At the r2SCAN level, Sc5Pt4Hg (space group P4/mmm) shows a computed band gap of 0.00 eV.